Relaxed structures from a DFT study of these cases:
- C on O's site with added F near the interface of amorphous HfO2 on amorphous InGaZnO4
- C on O's site near the interface of amorphous HfO2 on amorphous InGaZnO4

They can include metastable forms and reference structures, such as a clean host or a free molecule. Learned potentials proposed many of the starting structures, and made any amorphous part.

A periodic cell (CGa20Hf40In20O159Zn20, charge +5, net moment 1 μB), relaxed in r2SCAN:
260
Lattice="11 0 0 0 11 0 0 0 26.3517" pbc="T T T"
O 7.857 1.025 0.063
O 6.022 8.413 0.083
In 1.675 9.336 0.246
O 4.36 5.694 0.432
O 5.144 0.117 0.469
Ga 0.825 4.364 0.715
O 3.397 8.285 0.661
O 10.29 5.579 0.796
In 9.474 2.169 0.911
Zn 5.189 2.042 1.024
O 0.177 7.945 1.166
O 7.588 9.779 1.539
Zn 6.951 7.542 1.571
O 7.125 5.46 1.734
In 4.793 9.619 1.817
In 1.848 1.069 1.912
In 9.659 9.564 1.892
O 0.719 10.296 1.877
O 0.756 2.892 2.004
O 1.782 5.428 1.972
Zn 7.222 0.598 2.094
In 3.6 6.62 2.137
O 3.623 2.199 2.223
Ga 8.97 5.531 2.168
O 6.593 2.44 2.377
O 8.715 7.462 2.382
O 9.185 3.689 2.622
Ga 0.652 6.832 2.572
O 9.214 0.863 2.658
O 5.293 7.793 2.734
O 3.174 10.506 2.827
Zn 2.858 3.819 2.857
Zn 6.124 4.222 2.928
O 2.019 7.827 3.266
O 4.436 4.942 3.48
O 5.793 10.904 3.456
O 10.4 5.955 3.641
Ga 1.621 9.662 3.586
Zn 4.187 1.009 3.739
In 0.037 3.871 3.776
Zn 8.109 2.51 3.857
O 10.329 9.296 3.963
O 1.186 0.683 4.092
In 10.156 0.405 4.571
O 1.923 4.054 4.575
In 9.08 7.619 4.557
In 5.808 7.341 4.657
O 7.465 6.083 4.789
Ga 6.771 10.47 4.917
O 6.719 3.33 5.039
O 7.281 8.757 5.024
O 10.089 2.706 5.187
O 3.888 6.839 5.242
O 8.136 0.738 5.261
O 2.2 9.586 5.425
O 3.723 1.827 5.457
In 3.603 4.779 5.5
In 2.001 0.678 6.074
Zn 5.464 2.188 6.07
Ga 7.156 4.794 6.055
Ga 3.052 8.157 6.163
O 5.94 0.171 6.451
O 9.88 7.561 6.505
O 10.967 10.759 6.465
Zn 0.335 8.846 6.726
Ga 10.572 3.184 6.895
O 5.519 5.195 6.891
O 4.728 8.674 6.873
Ga 7.775 1.045 7.098
O 8.382 4.892 7.416
O 1.804 7.651 7.384
O 0.971 2.024 7.506
O 3.08 4.564 7.541
O 0.063 4.87 7.466
Zn 5.593 7.131 7.626
Ga 4.777 10.334 7.633
O 6.539 2.322 7.746
Ga 9.709 6.174 7.654
O 9.246 2.196 7.804
Zn 1.665 5.867 8.044
O 3.043 10.937 7.954
O 8.462 10.657 8.093
In 10.428 0.436 8.368
Zn 2.321 2.984 8.394
Ga 4.721 4.625 8.629
O 7.208 7.385 8.646
O 0.533 9.629 8.882
In 7.887 3.482 8.995
O 4.559 6.478 9.176
O 5.702 10.572 9.223
O 4.116 2.853 9.256
In 7.54 9.291 9.266
Zn 5.695 1.551 9.443
O 10.175 6.842 9.407
Ga 2.264 9.984 9.367
O 6.235 4.52 9.811
O 2.133 5.947 9.976
O 3.679 9.033 10.012
Ga 10.808 8.468 10.142
O 9.439 4.05 10.23
O 1.506 3.215 10.306
O 10.326 0.89 10.412
O 7.422 1.871 10.428
In 6.355 6.562 10.448
Ga 3.302 7.27 10.432
Zn 10.698 2.697 10.534
O 9.214 9.271 10.719
O 2.13 0.277 10.832
Ga 9.676 5.727 10.839
In 3.291 2.279 11.139
O 6.5 8.87 11.119
Ga 4.99 10.089 11.075
O 1.318 8.253 11.17
Ga 1.63 4.825 11.29
O 4.965 1.079 11.387
In 8.641 0.494 11.533
O 8.144 6.392 11.569
O 4.556 6.753 11.832
Zn 6.423 2.714 11.93
C 1.611 0.302 12.036
O 0.071 5.458 12.013
O 3.042 4.083 12.295
In 8.319 8.357 12.491
O 0.85 10.471 12.544
O 1.974 1.38 12.695
O 4.29 9.589 12.712
Ga 4.365 5.225 12.849
O 5.914 4.233 13.008
Ga 1.107 8.473 13.016
O 7.748 1.856 13.107
In 9.668 2.916 13.342
O 8.3 10.361 13.282
Zn 5.341 8.141 13.372
O 1.879 6.764 13.496
O 10.318 8.102 13.539
Zn 7.364 5.602 13.652
O 7.011 7.476 13.805
O 9.178 4.845 13.896
O 0.621 3.681 14.039
Hf 0.179 5.696 14.167
Zn 3.687 10.092 14.421
Zn 9.791 9.788 14.529
O 4.276 5.698 14.633
Hf 2.015 2.244 14.705
O 1.945 8.956 14.735
Hf 7.273 0.898 14.89
O 3.251 0.718 15.25
Hf 2.935 7.157 15.282
O 4.592 8.403 15.329
O 0.195 10.826 15.338
O 5.796 2.185 15.423
O 8.928 2.482 15.449
Hf 5.227 4.067 15.601
O 7.025 4.997 15.584
O 5.851 10.648 15.723
O 3.154 3.412 15.765
O 1.55 5.72 15.793
O 10.082 6.084 15.883
O 8.63 10.875 15.902
Hf 8.896 4.479 16.135
O 0.886 2.099 16.267
Hf 10.082 1.131 16.607
Hf 1.105 9.678 16.739
O 7.55 7.628 16.928
Hf 6.021 8.887 16.864
Hf 4.444 0.701 16.998
O 2.293 7.882 17.144
O 10.653 8.254 17.168
O 10.809 4.186 17.417
Hf 0.488 6.392 17.438
O 5.304 4.363 17.519
Hf 1.821 3.407 17.622
O 2.469 10.708 17.82
O 5.074 7.424 17.932
O 10.659 10.694 17.919
O 8.204 4.594 17.958
O 5.928 1.452 18.099
O 3.457 2.216 18.204
Hf 6.651 5.998 18.236
O 4.855 10.027 18.22
O 9.292 1.873 18.32
Hf 8.873 8.538 18.283
O 7.443 9.924 18.374
O 2.007 5.233 18.544
O 1.001 2.273 19.012
Hf 3.48 8.455 19.007
O 10.489 6.075 19.242
Hf 5.217 3.169 19.255
Hf 9.891 3.685 19.255
O 8.012 7.08 19.368
O 1.558 7.836 19.633
Hf 9.824 0.397 19.715
Hf 2.518 0.884 19.749
Hf 6.335 0.239 19.79
O 5.791 5.245 19.83
O 9.918 9.122 19.925
O 6.811 2.431 20.276
O 4.519 1.246 20.35
Hf 1.331 5.838 20.405
O 2.985 9.929 20.418
O 8.602 4.611 20.459
O 0.622 0.139 20.615
O 4.191 7.557 20.606
O 8.13 0.054 20.757
O 9.743 2.158 20.799
O 4.084 3.785 20.804
O 0.322 4.163 20.803
Hf 9.206 6.467 20.99
Hf 0.697 9.108 21.093
O 5.974 9.889 21.393
O 2.271 2.001 21.459
Hf 4.634 5.68 21.631
O 0.095 7.036 21.715
Hf 7.553 3.532 21.83
Hf 0.398 2.347 21.939
O 7.995 7.768 21.912
O 2.499 5.939 21.996
Hf 4.154 9.206 22.244
O 6.484 5.183 22.318
Hf 4.118 2.322 22.371
Hf 7.915 9.726 22.375
O 2.079 8.684 22.539
O 10.091 9.572 22.535
O 4.005 0.192 22.817
O 8.895 5.472 22.828
O 6.142 2.42 22.919
O 5.053 7.38 23.053
O 4.117 4.284 23.221
O 8.704 2.854 23.356
O 0.559 0.855 23.456
Hf 1.516 6.971 23.489
O 0.412 3.451 23.581
Hf 7.217 6.704 23.58
O 8.482 0.067 23.981
O 7.203 8.759 24.077
O 3.256 2.103 24.317
Hf 9.656 4.412 24.444
Hf 10.364 10.444 24.388
O 3.93 9.244 24.471
O 6.087 0.303 24.577
Hf 7.255 2.005 24.642
O 0.058 6.037 24.567
O 2.922 6.336 24.712
Hf 4.095 0.216 24.872
O 5.864 5.851 24.897
O 0.601 8.631 24.876
Hf 1.181 2.044 25.036
Hf 3.955 4.339 25.194
O 8.489 6.357 25.204
Hf 4.557 7.426 25.311
O 8.191 3.616 25.701
O 5.537 3.076 25.752
Hf 7.248 10.016 25.776
O 10.772 0.772 25.938
Hf 10.142 7.29 25.862
O 9.273 9.241 25.905
O 10.714 3.295 25.952
O 2.221 3.694 26.025
O 2.353 0.383 26.118
Zn 6.754 4.812 26.3

A periodic cell (CGa20Hf40In20O159Zn20, charge +6), relaxed in HSE06:
260
Lattice="11 0 0 0 11 0 0 0 26.3517" pbc="T T T"
O 7.845 1.017 0.054
O 6.012 8.424 0.084
In 1.654 9.335 0.267
O 4.347 5.697 0.434
O 5.126 0.115 0.479
Ga 0.82 4.361 0.731
O 3.375 8.288 0.66
O 10.293 5.588 0.806
In 9.434 2.167 0.902
Zn 5.17 2.039 1.032
O 0.146 7.959 1.179
O 7.625 9.772 1.519
Zn 6.946 7.533 1.56
O 7.122 5.453 1.737
In 4.775 9.61 1.801
In 1.843 1.064 1.925
In 9.66 9.536 1.912
O 0.708 10.295 1.896
O 0.815 2.914 2.042
O 1.774 5.446 1.972
Zn 7.211 0.579 2.084
In 3.581 6.617 2.125
O 3.613 2.186 2.239
Ga 8.966 5.532 2.169
O 6.586 2.435 2.363
O 8.698 7.45 2.401
O 9.203 3.698 2.607
Ga 0.639 6.835 2.572
O 9.193 0.909 2.679
O 5.272 7.789 2.708
O 3.175 10.501 2.81
Zn 2.83 3.804 2.874
Zn 6.108 4.214 2.926
O 2.007 7.829 3.263
O 4.417 4.942 3.482
O 5.806 10.878 3.451
O 10.398 5.959 3.646
Ga 1.648 9.664 3.582
Zn 4.195 0.988 3.734
Zn 8.119 2.497 3.813
In 0.031 3.884 3.776
O 10.276 9.297 3.976
O 1.181 0.659 4.097
In 10.161 0.396 4.568
O 1.906 4.074 4.602
In 5.817 7.324 4.601
In 9.066 7.609 4.569
O 7.458 6.077 4.778
Ga 6.783 10.455 4.914
O 6.741 3.313 5.017
O 7.259 8.734 5.036
O 10.117 2.713 5.19
O 8.16 0.702 5.279
O 3.928 6.854 5.253
O 2.235 9.596 5.409
O 3.732 1.782 5.466
In 3.58 4.821 5.487
Zn 5.483 2.172 6.046
Ga 7.165 4.777 6.026
In 2.006 0.664 6.065
Ga 3.067 8.167 6.156
O 5.95 0.16 6.437
O 9.869 7.543 6.513
O 10.981 10.75 6.472
Zn 0.325 8.831 6.709
Ga 10.612 3.189 6.881
O 5.545 5.168 6.89
O 4.717 8.658 6.913
Ga 7.792 1.04 7.091
O 1.789 7.642 7.327
O 8.4 4.886 7.379
O 0.999 2.023 7.499
O 3.104 4.595 7.529
O 0.044 4.853 7.568
Zn 5.627 7.112 7.592
Ga 4.775 10.334 7.607
O 6.569 2.313 7.725
Ga 9.693 6.186 7.692
O 9.295 2.209 7.82
Zn 1.671 5.879 8.032
O 3.047 10.93 7.96
O 8.47 10.699 8.144
Zn 2.393 2.975 8.334
In 10.444 0.422 8.366
Ga 4.772 4.611 8.608
O 7.271 7.338 8.581
In 7.918 3.504 8.925
O 0.523 9.63 8.916
O 4.168 2.874 9.229
O 4.63 6.45 9.176
In 7.511 9.252 9.177
O 5.733 10.513 9.173
Zn 5.698 1.508 9.433
Ga 2.25 10.013 9.375
O 10.14 6.847 9.459
O 6.3 4.523 9.824
O 2.127 6.047 9.971
O 3.609 9.03 10.068
Zn 10.746 2.799 10.224
O 1.569 3.237 10.247
Ga 10.745 8.503 10.175
O 10.318 1.002 10.402
O 7.384 1.943 10.374
O 9.347 4.037 10.37
In 6.435 6.559 10.42
Ga 3.414 7.242 10.398
O 9.14 9.368 10.672
O 2.088 0.323 10.817
Ga 9.716 5.729 10.916
O 6.439 8.734 10.998
In 3.357 2.272 11.109
Ga 4.984 10.042 11.057
Ga 1.7 4.834 11.222
O 4.908 0.948 11.253
O 1.144 8.258 11.287
In 8.574 0.52 11.35
O 8.19 6.458 11.606
Zn 6.808 3.099 11.79
O 4.578 6.766 11.841
C 1.662 0.347 12.043
O 0.144 5.356 12.035
O 3.143 4.115 12.184
In 8.224 8.473 12.429
O 0.885 10.565 12.586
O 2.135 1.375 12.707
O 4.371 9.599 12.746
Ga 4.446 5.22 12.816
O 8.158 1.963 12.938
O 6.089 4.41 12.913
O 7.675 10.482 12.954
Ga 0.982 8.535 13.087
Zn 5.342 8.102 13.375
O 10.142 8.449 13.489
In 9.7 3.025 13.55
O 1.775 6.796 13.597
Zn 7.452 5.752 13.696
O 0.673 3.482 13.932
O 9.289 4.989 13.908
O 7.059 7.61 13.866
Hf 0.338 5.518 14.222
Zn 3.645 9.989 14.422
Hf 7.03 0.653 14.553
O 4.276 5.625 14.611
Zn 9.775 9.854 14.65
Hf 2.06 2.085 14.775
O 1.887 8.939 14.786
O 5.938 2.255 14.94
Hf 2.931 7.116 15.317
O 4.575 8.335 15.347
O 3.224 0.563 15.357
O 0.226 10.909 15.376
Hf 5.293 4.021 15.547
O 8.614 0.104 15.58
O 9.179 2.775 15.564
O 7.046 5.034 15.563
O 3.241 3.271 15.736
O 5.793 10.619 15.769
O 1.678 5.564 15.881
O 10.263 6.15 15.858
Hf 8.925 4.669 16.189
O 0.891 2.14 16.322
Hf 10.052 1.224 16.596
Hf 1.065 9.692 16.774
Hf 6.027 8.822 16.896
O 7.557 7.559 16.956
Hf 4.323 0.572 17.13
O 2.268 7.858 17.15
O 10.645 8.266 17.212
O 5.36 4.269 17.49
O 10.841 4.266 17.479
Hf 0.558 6.412 17.5
Hf 1.826 3.439 17.645
O 5.067 7.38 17.946
O 2.447 10.666 17.894
O 10.593 10.724 17.881
O 8.221 4.627 17.996
O 5.852 1.401 18.078
O 3.405 2.178 18.238
O 9.278 1.887 18.33
Hf 6.621 5.951 18.286
Hf 8.866 8.471 18.341
O 4.846 9.944 18.279
O 7.442 9.871 18.307
O 2.036 5.244 18.618
O 0.979 2.324 19.041
Hf 3.461 8.415 19.062
Hf 5.183 3.122 19.259
Hf 9.894 3.679 19.27
O 10.48 6.125 19.264
O 7.968 7.052 19.426
O 1.538 7.818 19.642
Hf 9.807 0.391 19.708
Hf 6.305 0.212 19.8
Hf 2.468 0.89 19.811
O 5.744 5.179 19.84
O 9.918 9.145 19.925
O 6.776 2.38 20.269
O 4.488 1.207 20.354
O 2.956 9.905 20.446
O 8.589 4.582 20.479
Hf 1.309 5.835 20.456
O 0.604 0.132 20.608
O 4.176 7.521 20.634
O 8.109 0.018 20.727
O 9.727 2.139 20.809
O 4.072 3.742 20.83
O 0.273 4.181 20.844
Hf 9.195 6.431 21.028
Hf 0.683 9.103 21.118
O 5.962 9.876 21.395
O 2.236 2 21.499
Hf 4.611 5.64 21.667
O 0.085 7.042 21.741
Hf 7.52 3.506 21.827
O 8.009 7.757 21.936
Hf 0.359 2.349 21.97
O 2.481 5.925 22.032
O 6.475 5.173 22.32
Hf 4.142 9.195 22.271
Hf 4.099 2.301 22.399
Hf 7.908 9.714 22.38
O 10.089 9.576 22.538
O 2.068 8.673 22.554
O 3.995 0.179 22.835
O 6.119 2.406 22.919
O 8.879 5.463 22.851
O 5.041 7.365 23.068
O 4.103 4.264 23.24
O 8.663 2.859 23.364
O 0.534 0.861 23.468
Hf 1.506 6.973 23.521
O 0.376 3.442 23.612
Hf 7.202 6.696 23.589
O 8.466 0.045 23.978
O 7.184 8.752 24.071
O 3.237 2.081 24.336
Hf 10.349 10.438 24.399
Hf 9.64 4.404 24.463
O 3.922 9.234 24.474
O 6.071 0.301 24.59
O 0.044 6.032 24.576
Hf 7.217 2.009 24.656
O 2.917 6.33 24.726
Hf 4.08 0.203 24.892
O 5.854 5.848 24.908
O 0.6 8.624 24.896
Hf 1.164 2.036 25.055
Hf 3.938 4.346 25.211
O 8.479 6.346 25.215
Hf 4.55 7.424 25.32
O 8.184 3.598 25.718
O 5.521 3.078 25.756
Hf 7.254 10.01 25.766
O 10.753 0.765 25.942
Hf 10.131 7.284 25.866
O 9.266 9.224 25.877
O 10.701 3.285 25.99
O 2.204 3.693 26.026
O 2.332 0.369 26.134
Zn 6.754 4.808 26.303

A periodic cell (CGa20Hf40In20O159Zn20, charge +4), relaxed in HSE06:
260
Lattice="11 0 0 0 11 0 0 0 26.3517" pbc="T T T"
O 7.859 1.044 0.064
O 6.016 8.431 0.08
In 1.669 9.349 0.25
O 4.326 5.717 0.427
O 5.146 0.119 0.475
Ga 0.812 4.36 0.727
O 3.383 8.303 0.659
O 10.292 5.585 0.788
In 9.48 2.149 0.92
Zn 5.198 2.042 1.042
O 0.159 7.958 1.166
O 7.612 9.779 1.52
Zn 6.947 7.523 1.552
O 7.124 5.439 1.734
In 4.801 9.615 1.806
In 1.85 1.064 1.928
In 9.664 9.562 1.895
O 0.727 10.293 1.879
O 0.775 2.891 2.016
O 1.775 5.437 1.963
Zn 7.235 0.587 2.107
In 3.583 6.63 2.133
O 3.618 2.186 2.229
Ga 8.97 5.513 2.155
O 6.595 2.426 2.399
O 8.707 7.441 2.367
O 9.235 0.845 2.645
O 9.198 3.676 2.613
Ga 0.637 6.83 2.558
O 5.285 7.787 2.706
O 3.188 10.497 2.806
Zn 2.868 3.818 2.853
Zn 6.138 4.212 2.968
O 2.005 7.827 3.239
O 5.804 10.874 3.45
O 4.434 4.954 3.474
O 10.397 5.938 3.618
Ga 1.658 9.661 3.578
Zn 4.199 0.989 3.739
In 0.044 3.869 3.784
Zn 8.131 2.494 3.879
O 10.28 9.281 3.946
O 1.196 0.636 4.093
In 9.053 7.603 4.535
In 10.166 0.373 4.566
O 1.933 4.062 4.556
In 5.809 7.307 4.613
O 7.451 6.055 4.755
Ga 6.773 10.445 4.919
O 6.716 3.313 5.044
O 7.255 8.724 4.996
O 10.108 2.65 5.147
O 8.142 0.709 5.239
O 3.895 6.878 5.198
O 2.222 9.568 5.412
O 3.734 1.762 5.464
In 3.574 4.845 5.487
Ga 7.14 4.787 6.049
In 2.018 0.631 6.082
Zn 5.465 2.164 6.094
Ga 3.074 8.158 6.18
O 5.956 0.151 6.444
O 9.879 7.499 6.448
O 10.978 10.709 6.445
Zn 0.34 8.784 6.675
O 5.5 5.219 6.84
Ga 10.583 3.088 6.873
O 4.725 8.678 6.893
Ga 7.789 1.011 7.087
O 0.101 4.792 7.31
O 1.785 7.561 7.295
O 8.39 4.84 7.374
O 1.002 1.97 7.483
O 3.09 4.557 7.507
Ga 9.757 6.074 7.559
Zn 5.615 7.145 7.632
Ga 4.828 10.325 7.668
O 9.26 2.125 7.785
O 6.567 2.276 7.765
O 8.458 10.57 8
O 3.095 10.936 7.963
Zn 1.641 5.816 8.065
Zn 2.363 2.953 8.339
In 10.397 0.305 8.353
Ga 4.713 4.652 8.607
O 7.218 7.386 8.627
O 0.634 9.569 8.832
In 7.878 3.462 9.008
O 4.135 2.872 9.239
O 4.547 6.496 9.155
O 5.773 10.57 9.237
O 10.361 6.668 9.282
In 7.626 9.264 9.29
Ga 2.318 10.006 9.386
Zn 5.738 1.557 9.491
O 6.25 4.572 9.706
O 9.549 4.012 10.045
O 2.176 5.902 9.978
Ga 10.942 8.311 10.014
O 3.721 9.043 10.032
O 10.275 0.804 10.339
Zn 10.734 2.595 10.344
O 1.52 3.202 10.27
In 6.37 6.569 10.416
Ga 3.31 7.266 10.447
O 9.325 8.942 10.528
O 7.412 1.98 10.559
Ga 9.719 5.656 10.734
O 2.117 0.286 10.837
In 3.265 2.28 11.093
O 1.421 8.205 11.12
O 6.545 8.818 11.091
Ga 5.056 10.057 11.075
O 4.895 1.06 11.335
Ga 1.634 4.796 11.287
O 8.186 6.281 11.478
In 8.746 0.815 11.789
O 4.586 6.728 11.809
C 1.64 0.291 12.05
O 0.059 5.402 11.987
Zn 6.262 2.545 12.098
O 3.056 4.061 12.277
In 8.453 8.263 12.355
O 0.956 10.414 12.575
O 1.954 1.384 12.692
O 4.404 9.595 12.743
Ga 4.354 5.228 12.843
O 5.876 4.198 13.04
Ga 1.181 8.439 12.971
O 8.73 10.182 12.991
O 7.186 1.371 13.299
In 9.849 2.975 13.252
Zn 5.47 8.169 13.406
O 1.961 6.763 13.463
O 10.455 7.915 13.548
Zn 7.37 5.536 13.59
O 7.129 7.427 13.694
O 9.204 4.831 13.93
O 0.681 3.763 14.039
Hf 0.145 5.824 14.15
Zn 3.743 10.139 14.419
Zn 9.835 9.812 14.463
O 4.251 5.729 14.626
Hf 1.984 2.298 14.709
O 1.987 8.977 14.73
Hf 7.131 1.11 15.184
O 3.199 0.739 15.274
Hf 2.952 7.22 15.279
O 4.657 8.414 15.353
O 0.197 10.811 15.357
O 8.814 2.506 15.523
O 6.99 4.965 15.554
O 5.531 2.249 15.653
Hf 5.146 4.171 15.677
O 3.06 3.475 15.829
O 1.514 5.849 15.775
O 8.6 10.873 15.826
O 10.056 6.114 15.905
O 5.772 10.711 15.855
Hf 8.861 4.511 16.117
O 0.819 2.128 16.248
Hf 10.03 1.103 16.568
Hf 1.114 9.699 16.753
Hf 6.002 8.946 16.941
Hf 4.364 0.769 17.041
O 7.523 7.666 16.977
O 2.325 7.949 17.167
O 10.662 8.277 17.187
O 10.788 4.224 17.433
Hf 0.461 6.406 17.431
Hf 1.762 3.414 17.631
O 5.27 4.473 17.583
O 2.447 10.769 17.848
O 10.618 10.702 17.915
O 8.179 4.645 17.958
O 5.075 7.478 18.008
O 5.9 1.484 18.148
O 9.281 1.887 18.304
O 3.427 2.277 18.261
Hf 6.652 6.055 18.308
Hf 8.882 8.585 18.283
O 4.83 10.073 18.311
O 7.442 9.967 18.385
O 1.973 5.248 18.539
O 0.964 2.272 19.03
Hf 3.471 8.491 19.043
Hf 9.849 3.704 19.249
Hf 5.197 3.209 19.283
O 10.475 6.108 19.263
O 8.028 7.14 19.399
Hf 9.806 0.429 19.71
O 1.554 7.853 19.656
Hf 6.301 0.268 19.811
Hf 2.485 0.919 19.784
O 5.786 5.287 19.891
O 9.919 9.166 19.933
O 6.782 2.471 20.309
O 4.493 1.278 20.386
Hf 1.305 5.857 20.398
O 8.575 4.641 20.463
O 2.926 9.957 20.452
O 0.594 0.176 20.637
O 4.175 7.603 20.655
O 8.113 0.075 20.76
O 9.717 2.187 20.79
O 4.075 3.815 20.832
O 0.287 4.186 20.805
Hf 9.202 6.485 21.004
Hf 0.695 9.138 21.1
O 5.963 9.912 21.422
O 2.246 2.043 21.486
Hf 4.614 5.709 21.666
O 0.087 7.059 21.724
Hf 0.365 2.372 21.941
Hf 7.532 3.577 21.85
O 7.997 7.782 21.937
O 2.476 5.953 21.992
Hf 4.141 9.226 22.268
Hf 4.104 2.343 22.387
O 6.462 5.214 22.359
Hf 7.907 9.745 22.377
O 10.084 9.59 22.547
O 2.063 8.701 22.559
O 3.992 0.216 22.838
O 8.873 5.474 22.835
O 6.13 2.456 22.943
O 5.041 7.404 23.081
O 4.097 4.303 23.239
O 8.698 2.868 23.348
O 0.536 0.881 23.462
Hf 1.503 6.985 23.484
O 0.391 3.463 23.594
Hf 7.208 6.727 23.599
O 8.472 0.085 23.985
O 7.2 8.784 24.08
O 3.245 2.118 24.334
Hf 9.648 4.424 24.449
Hf 10.355 10.455 24.392
O 3.925 9.267 24.48
O 6.081 0.326 24.589
Hf 7.258 2.016 24.639
O 0.044 6.056 24.561
O 2.91 6.356 24.706
Hf 4.09 0.236 24.886
O 5.857 5.881 24.921
O 0.598 8.647 24.892
Hf 1.169 2.054 25.04
Hf 3.934 4.357 25.206
O 8.489 6.376 25.207
Hf 4.54 7.443 25.321
O 8.173 3.631 25.677
O 5.513 3.101 25.778
Hf 7.248 10.033 25.776
O 10.772 0.775 25.942
Hf 10.139 7.305 25.861
O 9.272 9.25 25.889
O 10.693 3.291 25.969
O 2.196 3.71 26.02
O 2.345 0.39 26.126
Zn 6.733 4.8 26.303
